When ordered Hf0.5Ti0.5NiSi4 (space group No. 10) is calculated with HSE06, the density of states within about 0.4 eV of the Fermi energy is 0.276 states/eV per atom and the ω_max(Γ) of the simulation cell is 458.4 cm⁻¹.
When ordered Ta1.5Nb0.5VC3 (space group No. 156) is calculated with HISS, the density of states within about 0.4 eV of the Fermi energy is 0.282 states/eV per atom.
When Sr2Ir (space group Fm-3m) is calculated with PBEsol, the density of states within about 0.4 eV of the Fermi energy is 0.670 states/eV per atom.
We ran r2SCAN on MnCo2Al3 (space group No. 65) (remark: not the ground state) and found that its density of states within about 0.4 eV of the Fermi energy is 0.422 states/eV per atom, its ω_max(Γ) of the simulation cell is 414.7 cm⁻¹ and its max. atomic spin moment ms is 3.230 μB.
When LaO (space group No. 225) is calculated with LDA (remark: doubtful), the density of states within about 0.4 eV of the Fermi energy is 0.396 states/eV per atom.
When SiSe2F5 (space group No. 12) is calculated with HSE06+D3(BJ), the density of states within about 0.4 eV of the Fermi energy is 0.087 states/eV per atom.
We ran LDA on Ag10PtAu (space group No. 69) (biaxially strained by +3% in the (100) plane) and found that its density of states within about 0.4 eV of the Fermi energy is 0.292 states/eV per atom.
When SrCu3S3O (space group No. 6) is calculated with r2SCAN, the density of states within about 0.4 eV of the Fermi energy is 0.306 states/eV per atom and the ω_max(Γ) of the simulation cell is 435.4 cm⁻¹.
When Co9CuPd2 (space group No. 71) is calculated with HSE06 (remark: doubtful: the cell isn't fully relaxed), the density of states within about 0.4 eV of the Fermi energy is 0.310 states/eV per atom, the DOS spin polarization near EF is -32.51 % and the max. atomic spin moment ms is 2.260 μB.
We ran PBEsol on Mg5Gd (space group No. 10) and found that its density of states within about 0.4 eV of the Fermi energy is 1.091 states/eV per atom, its DOS spin polarization near EF is -41.38 %, its ω_max(Γ) of the simulation cell is 238.9 cm⁻¹ and its max. atomic spin moment ms is 7.241 μB.
We ran HISS on In3N2P (space group P3m1) (+1% uniaxial strain along [11-20]) and found that its density of states within about 0.4 eV of the Fermi energy is 0.036 states/eV per atom, its energy difference ΔE with respect to the unstrained lattice is 0.790 meV atom⁻¹ and its uniaxial stress (+ tensile, − compressive) is 1.378 GPa.
When ordered In0.5Ga0.5Al2N2P (space group No. 8) is calculated with r2SCAN, the density of states within about 0.4 eV of the Fermi energy is 0.057 states/eV per atom, the ω_max(Γ) of the simulation cell is 722.7 cm⁻¹ and the energy relative to the composition-weighted average of InAl2N2P and GaAl2N2P in their P3m1 forms is -1.412 meV atom⁻¹.
When Sc6Co4NiPd (space group I4/mmm) is calculated with r2SCAN+rVV10, the density of states within about 0.4 eV of the Fermi energy is 0.391 states/eV per atom, the DOS spin polarization near EF is 33.69 %, the max. atomic spin moment ms is 1.205 μB and the energy relative to the composition-weighted average of Sc3Co2Pd and Sc3Co2Ni in their P4/mmm forms is 6.298 meV atom⁻¹.
When Ti2SnAsTe2 (space group No. 115) is calculated with rVV10, the density of states within about 0.4 eV of the Fermi energy is 0.746 states/eV per atom and the ω_max(Γ) of the simulation cell is 236.3 cm⁻¹.
When TiNbPd4 (space group Cmmm) is calculated with r2SCAN+SOC, the density of states within about 0.4 eV of the Fermi energy is 0.472 states/eV per atom.
When CaNiRuGe2 (space group No. 119) is calculated with PBEsol, the density of states within about 0.4 eV of the Fermi energy is 0.445 states/eV per atom.
We ran r2SCAN+D3(BJ) on InGa5NPBi4 (space group No. 25) and found that its density of states within about 0.4 eV of the Fermi energy is 0.120 states/eV per atom.
We ran PBEsol+SOC on rock-salt NiO (remark: not the ground state) and found that its density of states within about 0.4 eV of the Fermi energy is 0.858 states/eV per atom, its max. atomic spin moment ms is 1.200 μB and its maximum on-site orbital magnetic moment (absolute value) is 0.140 μB. In experiments on it, the ordered moment is 1.81 μB (single crystal, for Ni, spin moment gS, neutron diffraction).
We ran r2SCAN on BaAgO2 (space group No. 123) and found that its density of states within about 0.4 eV of the Fermi energy is 0.171 states/eV per atom.
We ran PBEsol on Ta5VSn6 (space group No. 12) and found that its density of states within about 0.4 eV of the Fermi energy is 0.586 states/eV per atom, its modulus of rigidity (Hill average) is 72.68 GPa, its E_Hill is 183.8 GPa, its ω_max(Γ) of the simulation cell is 246.2 cm⁻¹, its energy relative to the composition-weighted average of VSn and TaSn in their P6/mmm forms is 10.93 meV atom⁻¹ and its Poisson's ratio νH in the Hill approximation is 0.265.
When Fe3Ni2 (space group No. 139) is calculated with SOGGA, the density of states within about 0.4 eV of the Fermi energy is 0.907 states/eV per atom, the DOS spin polarization near EF is -7.14 % and the max. atomic spin moment ms is 2.516 μB. Experimentally, Fe0.6Ni0.4 (alloy, Fm-3m) has an ordered moment of 2.44 μB (polycrystal, for Fe, 298 K, disordered, neutron scattering).
When Ta10AgAu (space group No. 12) is calculated with r2SCAN, the density of states within about 0.4 eV of the Fermi energy is 0.912 states/eV per atom.
We ran HSE06 on ordered Cd0.75Hg0.25SnS (space group No. 8) ([001] axis strained uniaxially by -1%) and found that its density of states within about 0.4 eV of the Fermi energy is 0.153 states/eV per atom, its energy difference ΔE with respect to the unstrained lattice is 0.262 meV atom⁻¹ and its uniaxial stress (+ tensile, − compressive) is -0.295 GPa.
We ran PBEsol on In2Ga5P3Bi4 (space group No. 160) and found that its density of states within about 0.4 eV of the Fermi energy is 0.102 states/eV per atom.
When HfW2TiO8 (space group Cmmm) is calculated with v2-sregTM, the density of states within about 0.4 eV of the Fermi energy is 0.393 states/eV per atom.
When VPd3 (space group Pm-3m) is calculated with LDA, the density of states within about 0.4 eV of the Fermi energy is 1.061 states/eV per atom, the DOS spin polarization near EF is 72.04 % and the max. atomic spin moment ms is 1.208 μB.
We ran LDA on Zr3Ti2NbN6 (space group No. 156) and found that its density of states within about 0.4 eV of the Fermi energy is 0.392 states/eV per atom.
We ran PBEsol+SOC on ordered Ta0.5Nb1.5Mn (space group No. 42) and found that its density of states within about 0.4 eV of the Fermi energy is 1.302 states/eV per atom, its max. atomic spin moment ms is 0.955 μB and its maximum on-site orbital magnetic moment (absolute value) is 0.028 μB.
When NbVNi2 (space group No. 74) is calculated with WC, the density of states within about 0.4 eV of the Fermi energy is 0.875 states/eV per atom.
When HfV2Al4 (space group No. 139) is calculated with PBEsol, the density of states within about 0.4 eV of the Fermi energy is 0.581 states/eV per atom and the ω_max(Γ) of the simulation cell is 415.0 cm⁻¹.
When FeSi2 (space group No. 123) is calculated with r2SCAN, the density of states within about 0.4 eV of the Fermi energy is 0.379 states/eV per atom.
When In3Au6Bi2Sb (space group No. 1) is calculated with HISS+SOC, the density of states within about 0.4 eV of the Fermi energy is 0.326 states/eV per atom.